Simulation summary

We ran PBEsol on orthorhombic Al6AsSb5 (#25) and found that its electron effective mass is 0.18 mₑ.

We ran PET-OMat-S (machine-learned potential) on Cu2ZnGeSe3Te (Cm) and found that its formation energy per atom is -0.31 eV atom⁻¹.

When monoclinic CaY3Au4Li4 (#8) is calculated with PBEsol, the formation energy per atom is -0.53 eV atom⁻¹.

We ran r2SCAN on rhombohedral HgZn3Se2Te2 (#160) (-1% uniaxial strain along [1-100]) and found that its volume is 27.1 Å3/atom.